compound	method	remark	result
amorphous Ge34Sb15Te51	r²SCAN with HSE06's shift	a learned potential made the glass; this method failed a lab check: Tauc gap, between like materials	calculated optical band gap (Tauc) 0.382 eV
amorphous Al55Ta31Si14 oxide	a learned potential	-	density 4.468 g/cm³; number density n 73.84 atoms/nm³; average cation coordination number 4.652
amorphous Fe68P17Zr15	r2SCAN	a learned potential made the glass	density 7.014 g/cm³; average coordination number 12.1; average bond length d_avg 2.669 Å; energy of formation -0.240 eV atom⁻¹
amorphous As21Se52Te27	r²SCAN+rVV10	a learned potential made the glass	density 4.868 g/cm³; tensile modulus 17.5 GPa; average coordination number 2.30; average bond length d_avg 2.522 Å; energy of formation 0.0323 eV atom⁻¹
amorphous 66.7Ta2O5-33.3TiO2 (mol%)	r2SCAN	a learned potential made the glass	total dielectric constant (electronic + ionic) 18.3
amorphous 71.7In2O3-23WO3-5.3Al2O3 (mol%)	r²SCAN with HSE06's shift	a learned potential made the glass	calculated optical band gap (Tauc) 2.98 eV; index of refraction at 633 nm 2.085
amorphous 62.7ZrO2-19Ta2O5-11.8Al2O3-6.5SiO2 (mol%)	r²SCAN+rVV10	a learned potential made the glass	density 5.798 g/cm³; tensile modulus 114 GPa; average cation coordination number 5.79; average bond length d_avg 2.029 Å; energy of formation -3.33 eV atom⁻¹
amorphous As24Ge11.5Ga9Se55.5	HSE06	a learned potential made the glass	calculated bandgap without tail states 2.17 eV
amorphous Al42Hf36Y22 oxide	r2SCAN	a learned potential made the glass	total dielectric constant (electronic + ionic) 15.3
amorphous 36.8Al2O3-23.2Ta2O5-28.8SiO2-11.2HfO2 (mol%)	r²SCAN+rVV10	a learned potential made the glass	density 5.000 g/cm³; tensile modulus 97.7 GPa; average cation coordination number 4.73; average bond length d_avg 1.844 Å; energy of formation -3.12 eV atom⁻¹
amorphous 5.8Ta2O5-94.2TeO2 (mol%)	r2SCAN	a learned potential made the glass	total dielectric constant (electronic + ionic) 26.5
amorphous Sn40Zn37Mg23 oxide	r²SCAN with HSE06's shift	a learned potential made the glass	index of refraction at 633 nm 2.000
amorphous 61.4In2O3-14Ga2O3-24.6WO3 (mol%)	r²SCAN+rVV10	a learned potential made the glass	density 6.692 g/cm³; tensile modulus 95.7 GPa; average cation coordination number 5.46; average bond length d_avg 2.080 Å; energy of formation -1.90 eV atom⁻¹
amorphous Sb38In20Te27Se15	r²SCAN+rVV10	a learned potential made the glass	density 5.959 g/cm³; tensile modulus 29.6 GPa; average coordination number 3.20; average bond length d_avg 2.853 Å; energy of formation -0.153 eV atom⁻¹
amorphous Al54La25Y13Hf8 oxide	r²SCAN+rVV10	a learned potential made the glass	density 4.992 g/cm³; tensile modulus 112 GPa; average cation coordination number 5.46; average bond length d_avg 2.129 Å; energy of formation -3.51 eV atom⁻¹
amorphous Sb40Se60	r²SCAN with HSE06's shift	a learned potential made the glass	index of refraction at 1550 nm 3.302
amorphous 83.6ZnO-5.8In2O3-10.6SiO2 (mol%)	r²SCAN+rVV10	a learned potential made the glass	density 5.330 g/cm³; tensile modulus 84.9 GPa; average cation coordination number 4.23; average bond length d_avg 1.970 Å; energy of formation -1.77 eV atom⁻¹
amorphous Si0.34Hf0.29Al0.22La0.15O0.797N0.679	r²SCAN+rVV10	a learned potential made the glass	density 5.770 g/cm³; tensile modulus 138 GPa; average cation coordination number 5.06; average bond length d_avg 2.055 Å; energy of formation -2.44 eV atom⁻¹
amorphous Si0.64Al0.28Zr0.08O1.029N0.554	r2SCAN	a learned potential made the glass	total dielectric constant (electronic + ionic) 8.17
amorphous Al68Zr19Si13 oxide	r²SCAN+rVV10	a learned potential made the glass	density 3.491 g/cm³; tensile modulus 130 GPa; average cation coordination number 4.75; average bond length d_avg 1.861 Å; energy of formation -3.26 eV atom⁻¹
amorphous 51.3HfO2-46.2TiO2-2.6La2O3 (mol%)	r2SCAN	a learned potential made the glass	total dielectric constant (electronic + ionic) 23.6
amorphous 61.3Al2O3-38.7HfO2 (mol%)	r2SCAN	a learned potential made the glass	total dielectric constant (electronic + ionic) 11.0
amorphous Ge29S64Te7	r²SCAN with HSE06's shift	a learned potential made the glass; this method failed a lab check: Tauc gap, between like materials	calculated optical band gap (Tauc) 2.29 eV
amorphous Ge40As22Te38	r2SCAN	a learned potential made the glass	total dielectric constant (electronic + ionic) 27.3
amorphous 50SnO2-14.7Ga2O3-13.5In2O3-21.8MgO (mol%)	r²SCAN+rVV10	a learned potential made the glass	density 5.964 g/cm³; tensile modulus 113 GPa; average cation coordination number 5.36; average bond length d_avg 2.049 Å; energy of formation -1.97 eV atom⁻¹
amorphous Al51Si49 oxynitride with 40% N	a learned potential	-	density 2.842 g/cm³; number density n 84.63 atoms/nm³; average cation coordination number 4.144
amorphous Si57H43 at 1.748 g/cm³	r²SCAN with HSE06's shift	a learned potential made the glass; this method failed a lab check: refractive index	index of refraction at 633 nm 2.885
amorphous Fe37Co33B30	r2SCAN	a learned potential made the glass	density 7.588 g/cm³; average coordination number 12.0; average bond length d_avg 2.376 Å; energy of formation -0.0350 eV atom⁻¹
amorphous As15Se66.3Te18.7	HSE06	a learned potential made the glass	calculated bandgap without tail states 1.83 eV
amorphous Si42Al23Ba23Sr12 oxynitride with 44% N	r²SCAN+rVV10	a learned potential made the glass	density 3.940 g/cm³; tensile modulus 87.8 GPa; average cation coordination number 5.08; average bond length d_avg 2.258 Å; energy of formation -2.30 eV atom⁻¹
amorphous La74Ti26 oxide	r²SCAN with HSE06's shift	a learned potential made the glass	calculated optical band gap (Tauc) 4.73 eV; index of refraction at 633 nm 2.112
amorphous La66Hf34 oxide	r²SCAN with HSE06's shift	a learned potential made the glass	calculated optical band gap (Tauc) 5.24 eV; index of refraction at 633 nm 2.067